Simulation summary

At the r2SCAN with HSE06 band edges level, Ga-site C in wurtzite GaN (under the most favorable growth conditions for the defect) (remark: further charges may be stable) shows a formation energy with Fermi level at valence band top (charge +1) of 2.54 eV, a formation energy with Fermi level at valence band top (charge 0) of 5.71 eV and a formation energy with Fermi level at valence band top (charge -1) of 9.58 eV.

At the hybrid DFT (HSE06) level, Hf on Al's site in Al7BN8 [Cm] (site 4b at 0.34 0.24 0.17) shows a zero phonon line (hole capture at charge 0) of 3.75 eV, a relaxation energy (hole capture at charge 0) of 1.09 eV, a mean phonon energy (hole capture at charge 0) of 82 meV, a lower bound on the Huang Rhys factor (hole capture at charge 0) of 13.3, a classical barrier to nonradiative capture (hole capture at charge 0) of 1.63 eV and an emission peak if radiative (hole capture at charge 0) of 2.66 eV.

At the DD-RSH-CAM level, a Ge-on-Hf antisite defect in Hf3GeO8 [I-42m, No. 121] (4d position, fractional coordinates 0, 0.5, 0.25) shows a transition level above valence band (0/-2) of 5.28 eV and a transition level below conduction band (0/-2) of 2.23 eV.

According to hybrid DFT (HSE06), Sr2PdO3(001) [Immm, No. 71] (top layer O, then Sr, from the bulk band edges) has an ionization potential of 3.87 eV.

At the r2SCAN with HSE06 band edges level, In-site Co in In3AlO6 [R-3, No. 148] (remark: further charges may be stable) shows an emission width at 300 K (hole capture at charge -1) of 0.57 eV.

According to hybrid DFT (HSE06), the (010) facet of stibioclaudetite (SbAsO3) [P2_1/c, No. 14] (top layer AsO, then SbO, from the bulk band edges) has an electron affinity of 1.79 eV.

According to r2SCAN+rVV10 with HSE06 band edges, P on S's site in Ag3TaS4 [P-43m] has a zero phonon line (electron capture at charge 0) of 1.70 eV, a relaxation energy (electron capture at charge 0) of 0.07 eV, an emission peak if radiative (electron capture at charge 0) of 1.63 eV and an emission width at 300 K (electron capture at charge 0) of 0.15 eV.

According to DFT (r2SCAN), the (20-1) surface of Cu2In2SiS6 [Cc] (ending in half a plane of S over S, from the bulk band edges) has an electron affinity of 4.99 eV.

At the hybrid DFT (HSE06) level, Sn on Sr's site in orthorhombic SrSnO3 [Pnma] (remark: further charges may be stable) shows a transition level above valence band (+2/0) of 2.36 eV and a transition level below conduction band (+2/0) of 1.18 eV.

According to r2SCAN+U, a neutral vacant O site in BaNi2(PO4)2 [R-3, No. 148] (6c position, (x, y, z) = (0, 0, 0.36), oxygen-rich environment) has a formation energy of 4.83 eV.

According to DFT (r2SCAN), B interstitial migration in rock-salt MgO (q = -1, unpaired electrons: 2) (remark: this method missed its lab check) has a migration barrier (in all three dimensions) of 3.04 eV.

According to r2SCAN+U+rVV10, a neutral vacant O site in C3H9F6N3O2V2 [P222_1, No. 17] (oxygen-rich environment) has a change of net moment of 2 μB.

According to hybrid DFT (HSE06), In interstitial migration in zircon-type ZrSiO4 (q = +1) has a migration barrier (along [0 0 1]) of 0.19 eV.

According to r2SCAN+rVV10, Ba5P5I3(20-1) [C2/m, No. 12] (top layer 2 I, then I) has a surface energy of 0.36 J/m2.

According to DFT (r2SCAN), KNbS2(10-10) [P6_3/mmc, No. 194] (top layer S, then KNb) has a surface energy of 0.99 J/m2.

At the hybrid DFT (HSE06) level, Se-site F in HgGa4P4Se [R3m, No. 160] shows a transition level above valence band (+1/-1) of 0.75 eV and a transition level below conduction band (+1/-1) of 0.89 eV.

At the DFT (r2SCAN) level, the complex formed by Ga-site Si and P-site N in cubic GaP shows a lowest energy found relative to the nearest pair (charge +1, 4.52 Å apart) of -0.11 eV.

According to r2SCAN+rVV10, Ag2TeS3(010) [Cmc2_1, No. 36] (top layer S, then Te and Ag2S2) has a surface energy of 0.24 J/m2.

At the DFT (r2SCAN) level, Sc9Mg3O2(10-10) [P-3m1, No. 164] (top layer a half layer of Sc, then ScMgO, 2 Sc and ScMg) shows a tensile surface stress averaged over directions of 0.2 N/m.

At the r2SCAN+rVV10 with HSE06 band edges level, a vacant H site in C8H6Cl2O4 [Pnma, No. 62] (8d site (0.05, 0.53, 0.73), in equilibrium with the host's decomposition products) (remark: further charges may be stable) shows a formation energy with Fermi level in mid gap of -0.05 eV.

At the DD-RSH-CAM level, F on O's site in Cd4OS3 [Pmn21] shows a transition level above valence band (+1/0) of 2.31 eV and a transition level below conduction band (+1/0) of 0.02 eV.

At the DFT (r2SCAN) level, Nb10Si6C(10-11) [P-31m, No. 162] (top layer Nb, then NbSi) shows a tensile surface stress averaged over directions of 1.5 N/m.

At the DFT (r2SCAN) level, Ba2Ti2Fe2As4O(001) [I4/mmm, No. 139] (top layer a half layer of Ba, then As and Ti2O) shows a work function of 1.11 eV.

According to r2SCAN with HSE06 band edges, Pt-site Dy in ZnPtF6 [R-3, No. 148] (remark: further charges may be stable) has a unpaired electrons outside 4f shells (charge 0) of 1 and a unpaired electrons outside 4f shells (charge -1) of 0.00.